DFT results

With DD-PBE0, we obtain for hydrogen interstitial defect in a-In-Ti-O, In/Ti = 5/1 (remark: a learned potential made the glass; the activation energy is too high, to judge by measurements on In-Ga-Zn oxides) a σEm,LR over samples, from the deepest site, q = +1 of 0.16 eV.

Calculations on a C dopant on an O site next to a Sn dopant on a Hf site in monoclinic HfO2 (P21/c, no. 14) (4-fold Hf-coordinated O site, mean distance 2.20 Å, total magnetic moment 1 μB for q = -1 and 0 μB for q = -2) with DD-r2SCAN (remark: one charge is never the lowest (negative U); such values missed their lab check) yield a reorganization energy in charge state -1, from the optimized geometry of charge state -2 of 1.01 eV, a SHR in charge state -1, from the geometry of charge state -2 of 26, an effective vibrational energy ħΩ of the charge -1 state along the -1/-2 configuration coordinate of 31 meV, a reorganization energy in charge state -2, from the optimized geometry of charge state -1 of 1.02 eV, a SHR in charge state -2, from the geometry of charge state -1 of 26 and an effective vibrational energy ħΩ of the charge -2 state along the -1/-2 configuration coordinate of 33 meV.

With r2SCAN ΔSCF, we obtain for a hydroxyl's O at interstitial H (charge +1) in amorphous In-Ga-O with In:Ga = 1:5 (remark: a learned potential made the glass; without the cell's charged background, about 0.2 eV higher per unit of positive charge; some sites include a lasting rearrangement of the glass) an O 1s core-level shift (CLS) averaged over 32 sites and referenced to the mean O binding energy in the defect-free film of 1.30 eV, an Eb(O 1s, lowest of 32 sites) − Eb(O 1s, defect-free film mean) of 0.20 eV, a highest of 32 site-resolved oxygen 1s binding-energy shifts, with the oxygen mean in the defect-free film taken as zero of 1.98 eV, an O 1s core-level shift (CLS) averaged over the 14 sites with 2 Ga as bonded neighbours and referenced to the mean O binding energy in the defect-free film of 1.44 eV, an O 1s core-level binding energy shift relative to the O average in the defect-free film, averaged over the 5 sites bonded to 2 In and 1 Ga of 1.35 eV and an O 1s core-level binding energy shift relative to the O average in the defect-free film, averaged over the 9 sites bonded to 1 In and 1 Ga of 1.01 eV.

Calculations on SiH2Cl2* → SiH2Cl* + Cl*, Ni/Si-terminated NiSi(111), 0.6 iPr-dad nm⁻² precoverage (1.54 nm² cell, iPr-dad: 1,4-diisopropyl-1,4-diazabutadiene) with harmonic transition-state theory on r2SCAN+rVV10//rev-vdW-DF2 (remark: the same calculation in rev-vdW-DF2 missed its lab check on clean surfaces' barriers; the path may rise further; only an estimate, as no saddle converged) yield a log10 of the forward rate constant in s⁻¹ at 200 °C of 11.2, a log10 of the forward rate constant in s⁻¹ at 300 °C of 11.3, a log10 of the forward rate constant in s⁻¹ at 400 °C of 11.4, a base-10 logarithm of the per-site reverse rate constant in s⁻¹ at 300 °C and unit coverages of -2.4 and a log10 of the reactive uptake coefficient at 300 °C, excluding site blocking by the layer of -0.6.

With transition-state theory on r2SCAN+rVV10, we obtain for the reaction O-BMe2* + NH3 → O-BMe(NH2)* + CH4 (co-reactant's ligand exchange; following O-H* + BMe3 → O-BMe2* + CH4; the grafted B is bonded to one O of the surface) on α-cristobalite SiO2(101) with 4.9 single silanols per nm² (1.63 nm² cell) (remark: this method missed its lab check on barriers) a base-10 logarithm of the forward reaction rate (s⁻¹ per vacant site) for the gaseous reactant at 1 Torr and 100 °C of -8.6, a base-10 logarithm of the forward reaction rate (s⁻¹ per vacant site) for the gaseous reactant at 1 Torr and 200 °C of -6.9, a base-10 logarithm of the forward reaction rate (s⁻¹ per vacant site) for the gaseous reactant at 1 Torr and 300 °C of -5.9, a base-10 logarithm of the forward reaction rate (s⁻¹ per vacant site) for the gaseous reactant at 1 Torr and 400 °C of -5.1, a base-10 log of the elementary-step rate constant, in s⁻¹, from the adsorbed initial state at 100 °C of -7.9 and a base-10 log of the elementary-step rate constant, in s⁻¹, from the adsorbed initial state at 200 °C of -3.8.

Calculations on a surface Ta atom (bonded to 10 Ta, and to Ge of the adsorbate; 0.1 Å above the adsorbate-free surface's top heavy atom) beside reacted GeH4 (split into GeH (on Ta) and 3 × H (on Ta)) on bare Ta(110) surface (adsorption density 0.81 nm⁻²) with r2SCAN+rVV10 (remark: other products may be lower) yield a min. Ta-Ta bond distance of 2.81 Å, a longest Ta–Ta bond length of 3.33 Å and a Ta–Ge bond length to the adsorbate of 2.92 Å.

With RPBE//rev-vdW-DF2, we obtain for the reaction chd* → cyclo[CH2CHCHCHCHCH]* + H* on Mo/Si-terminated tetragonal MoSi2(110) (chd: 1,3-cyclohexadiene) (remark: the barrier may be too low, as DFT didn't follow the whole path) an activation energy (Ea) relative to the adsorbed reactant state of 0.94 eV and an ETS relative to the gas-phase reactant of 0.57 eV.

With RPBE on r2SCAN geometries, we obtain for vacancy-mediated migration of K in TaC (Fm-3m, no. 225) (Ta sublattice, paired with V_Ta, rich limits at the elemental references or the onset of spontaneous vacancy formation, other compounds not considered) (remark: the same calculation in r2SCAN missed its lab check; diffusion in real samples may be far faster) an Ea for diffusion, equilibrium cv, Ta-rich of 7.66 eV and an Ea for diffusion, equilibrium cv, C-rich of 7.25 eV.

With PBE0-D3(BJ)//ωB97X-D3(BJ), we obtain for the product complex of the gas-phase ligand exchange Nb(N(CH3)2)5 + BH3 → NbH(N(CH3)2)4 + BH2N(CH3)2 (singlet) (remark: not checked against measurements) a H − H(separated reactants) at 298 K of -180.2 kJ/mol.

Calculations on a Li dopant on a Ga site next to a Sn dopant on a Ga site in GaN (charge 0, spin 1/2, about C1 symmetry, nucleus: Ga with 4 N at 1.92 to 1.95 Å, 1.94 Å from the atom with the most spin) with HSE06 hybrid DFT (remark: the isotropic part lacks core polarization) yield an A_iso(⁶⁹Ga) of -102 MHz and an anisotropic part (A∥ − a_iso)/2 of the ⁶⁹Ga hyperfine interaction of -0.76 MHz.

Calculations on the reactant complex of the gas-phase ligand exchange HfH3I + SiH4 → HfH4 + SiH3I (singlet) with ωB97X-D3(BJ) yield a Si–I separation for the bond created by the reaction of 5.16 Å and a MBO(Si–I) for the bond formed during the reaction of 0.00.

With r2SCAN+rVV10, we obtain for the ZrB2(0001)/w-Al0.75Y0.25N(0001)/ZrB2(0001) junction in short circuit with Zr termination of both electrodes (film 8 cation planes thick, ordered alloy with zigzag chains of the rarer cation, AlB2-type ZrB2 electrodes strained to fit it, ideal sharp interfaces, uniformly polarized single domain, first plane at the interface the polarization points away from) (remark: not checked against measurements; the electrode is strained by up to 5.6%) a layer-averaged cation Bader charge (cation layer 7) of 2.28 e and a layer-averaged cation Bader charge (cation layer 8) of 1.46 e.

With PW6B95-D3(BJ)//ωB97X-D3(BJ), we obtain for the MoHF4···SiF(CH3)3 product complex formed by gas-phase ligand exchange between MoF5 and SiH(CH3)3 (doublet spin state) (remark: not checked against measurements) a H − H(separated reactants) at 298 K of -98.1 kJ/mol.

Calculations on a Ca dopant on an Al site next to a F dopant on an O site in corundum (Al2O3) (charge +1, spin 1/2, about C1 symmetry, nucleus: O with 3 Al at 1.86 to 1.95 Å, 1 O at 2.12 Å and 1 Ca at 2.13 Å, 2.12 Å from the atom with the most spin) with HSE06 hybrid DFT yield a smallest-magnitude principal value of the ¹⁷O hyperfine tensor of 1.75 MHz, a ¹⁷O principal hyperfine coupling constant (middle by magnitude) of 2.30 MHz, a principal component of A(¹⁷O) with the largest absolute value of -213 MHz and a core contribution to the ¹⁷O Fermi contact term of 59.8 MHz.

With LAK on r2SCAN geometries, we obtain for an O atom (bonded to 1 In and 3 Ga; 2.94 Å from the defect) at an O vacancy (charge 0; the missing O was bonded to 3 Ga and 1 Zn; nearest metals Ga at 1.4 Å, Ga at 1.8 Å, Ga at 2.4 Å, Zn at 2.5 Å and Ga at 3.7 Å) in a-InGaZnO (In:Ga:Zn = 1:4:1) (remark: such values missed their lab check; a learned potential made the glass) a C_Q(¹⁷O) of 2.65 MHz.

With HSE06 hybrid DFT, we obtain for a Si dopant on a B site next to a H interstitial defect in cubic BN (charge +1, spin 1/2, about C3v symmetry, nucleus: N with 3 B at 1.56 to 1.59 Å and 1 Si at 1.70 Å, 1.97 Å from the atom with the most spin, mean of 3 alike) (remark: this charge is never the stable one) an isotropic hyperfine parameter A_iso of ¹⁴N of 14.8 MHz, an axial part b of the ¹⁴N hyperfine interaction (A∥ = a_iso + 2b) of 3.44 MHz, a ¹⁴N nuclear quadrupole coupling constant of -0.59 MHz, a nuclear quadrupole coupling asymmetry η of 0.12, a spin density integrated over the atom's Voronoi cell of 0.054 electrons and a PAW-sphere s spin population of the atom of 0.005 electrons.

Calculations on an isolated Al adatom on the bare MgO(100) surface with r2SCAN+rVV10 yield a shortest adatom–O bond length at the global-minimum site of 1.88 Å, an adsorption height at the most stable site, measured from the clean surface's topmost atom of 2.07 Å, a Bader charge at the lowest-energy site of 0.16 e and a magnitude of the adatom's Hirshfeld magnetic moment (spin only) at the lowest-energy site of 0.54 μB.

Calculations on the etch step *Zn + *OH + HF(g) → *Zn-F + H2O(g) (HF turning OH into H2O, with its F going to Zn) on amorphous InGaZnO4 with an OH coverage of 6.9 nm⁻² (in-plane supercell area: 1.16 nm2) with ωB97M-V//r2SCAN+rVV10 (remark: not checked against measurements; one patch of a glass that a learned potential made; the saddle covers only part of the step; the surface is metastable, as it has a lower form) yield a forward activation barrier starting from the adsorbed reactant of 0.04 eV, a relative energy of the transition state, with the separated reactants as zero of -0.79 eV and a reverse barrier from the adsorbed products of 0.45 eV.

With ωB97M-V/SMD//B3LYP-D4, we obtain for the third transition state in the aqueous cleavage of the Hf-O bond of Hf(OH)2F-OHf(OH)3 (a cluster model of HfO2) by H3PO4 (3 further explicit waters, etchant at 1 mol/L, a path on which the metal first binds the new group; at this point: Hf-O breaks) a WBI of the Hf–O bond to the leaving group of 0.04 and a leaving-oxygen IAO charge of -0.79 e.

Calculations on Pt solute atom at the [1-10]-axis Σ11 symmetric tilt CSL boundary on the (113) plane of fcc Cu (Cu substitutional site, 1.2 Å off the boundary plane, 1 solute/0.85 nm²) with r2SCAN meta-GGA (remark: this method missed its lab check) yield an energy of the segregated solute minus that of the solute on a substitutional site in bulk Cu of 0.01 eV.

With PBEsol on HSE06 geometries, we obtain for substitutional Mo in diamond (C) (charge -1, spin 1/2, about D2d symmetry, nucleus: Mo with 12 C at 1.86 to 2.59 Å, part of the defect and with the most spin) (remark: not checked against measurements) a ⁹⁵Mo quadrupolar coupling constant CQ of -4.96 MHz.

With LAK on r2SCAN geometries, we obtain for an O atom (bonded to 1 In and 2 Ga; 2.69 Å from the defect) at interstitial H (charge +1; as a hydroxyl; nearest metals Ga at 2.4 Å, Ga at 2.4 Å, Ga at 2.4 Å, In at 2.8 Å and In at 2.9 Å) in amorphous In-Ga oxide (In:Ga = 2:1) (remark: such values missed their lab check; a learned potential made the glass) a C_Q(¹⁷O) of 4.15 MHz.

Calculations on interstitial Ti in a-SiCN:H with 21 at.% H (Fermi energy at midgap) with DD-PBE0 on r2SCAN geometries (remark: not checked against measurements; the glass is a bond-switching model; no lower charge was tried; the guest binds to a flaw of the glass in some cells) yield an energetically favored charge state of 0.00 e.

Calculations on an O atom (neighbours In at 2.05 Å (which has 6 O), In at 2.09 Å (5 O), In at 2.13 Å (6 O), In at 2.45 Å (6 O)) in amorphous In-Zn-O with In:Zn = 2:1 (defect-free quenched configuration #3, spectral broadening 1 eV, measured ZnO peak used as the energy calibration standard) with r2SCAN with half a core hole (remark: not checked against measurements; a learned potential made the glass) yield an O K-edge XANES peak height (absolute cross section, peak 1 of 4) of 1.04 Mb, an O K-edge XAS intensity at the top of peak 2 of 4 (as a cross section) of 0.81 Mb, an O K-edge NEXAFS cross section at the 3rd of 4 maxima of 1.05 Mb and a maximum cross-section of the 4th of 4 peaks in the O K-edge absorption spectrum of 0.43 Mb.

Calculations on the band of the rock of CH3 bonded to C (mixed with the rock of CH3 bonded to N; C-C stretch of CH3 bonded to C; the highest in wavenumber of 3 such; 2 modes per cell) at the reacting site after the step Ge-H* + Hf(NEtMe)4 → Ge-Hf(NEtMe)3* + HNEtMe on Ge(100)-(2×1) with the dangling bond of each dimer atom saturated by H (slab model with a cell area of 1.3 nm²) with rev-vdW-DF2 (remark: not checked against measurements; the product may have lower forms) yield an out-of-plane IR intensity per cell of 0.1 km/mol.

Calculations on a Li dopant on an Al site next to a S dopant on a N site in AlN (charge 0, spin 1/2, about Cs symmetry, nucleus: Al with 4 N at 1.89 to 1.90 Å, 1.89 Å from the atom with the most spin) with PBEsol on HSE06 geometries yield an aluminum-27 nuclear quadrupole coupling eQV_zz/h of 3.36 MHz and a spin density integrated over the atom's Voronoi cell of -0.001 electrons.

Calculations on a carbon adatom on molybdenum (100) with transition-state theory on RPBE with PBEsol's prefactor (remark: the same calculation in r2SCAN+rVV10 missed its lab check on barriers; probably depends on the cell's size) yield a Γ_hop per path in the easiest direction at 25 °C of 1.4e-16 s⁻¹, a Γ_hop per path in the easiest direction at 100 °C of 9e-11 s⁻¹, a Γ_hop per path in the easiest direction at 250 °C of 0.00039 s⁻¹ and a Γ_hop per path in the easiest direction at 400 °C of 1.9 s⁻¹.

With r2SCAN meta-GGA, we obtain for a single interstitial Na atom in a-Ru50Zr50 (initially placed in the largest voids and relaxed, averaged over sites) (remark: a learned potential made the glass) a QB(Na) at the TS of the lowest-Ea hop of 0.70 e, a volume assigned to sodium by Bader partitioning at the transition state of the lowest-activation-energy hop of 7.6 Å^3, a local magnetic moment of Na at the transition state of the lowest-barrier jump of 0 μB and a distance from Na to its nearest atom at the easiest hop's saddle of 2.59 Å.

With r2SCAN+rVV10, we obtain for the reaction Si-N + H2 → Si-H + H-N of one molecule with one Si-N bond in amorphous-phase Si4O5N2 (one representative 1.73 Å bond, attacked Si coordinated by 2 O and 2 N, leaving N by 3 Si at 131° and 131° to that bond) (remark: a learned potential made the glass) a zero-point energy correction to the pre-reaction complex energy (relative to the free gas and the empty glass) of 0.07 eV.

Calculations on the dissociation of adsorbed TaBr5 into adsorbed TaBr4 and Br on the Cl-covered, Si-terminated TaSi2(10-12) surface (7.9 Cl nm⁻²) (periodic surface cell of 1.53 square nanometres) with harmonic transition-state theory on RPBE//rev-vdW-DF2 (remark: the surface itself rearranges; the layer rearranges into a lower form than its reference; counts from the reactant's rearranged layer; the top may be too high, as its layer is in a higher form than the reactant's; may include a further rebuilding of the surface; may be too fast, as any rise to the separated fragments isn't counted; the reactant is unbound in this method, so this means little) yield a log10 of the forward rate constant in s⁻¹ at 200 °C of -1.1, a log10 of the forward rate constant in s⁻¹ at 300 °C of 1.3 and a log10 of the forward rate constant in s⁻¹ at 400 °C of 3.0.

With r2SCAN meta-GGA, we obtain for As_Ga near the Al2O3/In0.5Ga0.5As(001) interface with As termination of the In0.5Ga0.5As (5.5 Å deep in In0.5Ga0.5As, interface 1, top As-terminated In0.5Ga0.5As(001)/Al2O3 interface) (remark: one site in one model; one charge is only metastable; the same calculation in HSE06 missed its lab check) a (+2/+1) charge transition level above the VBM of In0.5Ga0.5As of -0.17 eV.

Calculations on an O atom (bonded to 2 In and 1 Ga; 3.93 Å from the defect) at interstitial H (charge +1; as a hydroxyl; nearest metals In at 2.6 Å, Zn at 2.7 Å, In at 2.7 Å, Ga at 2.7 Å and In at 3.0 Å) in amorphous In-Ga-Zn oxide (In:Ga:Zn = 2:1:2) with HSE06 on r2SCAN geometries (remark: such values missed their lab check; a learned potential made the glass) yield a C_Q(¹⁷O) of 5.82 MHz.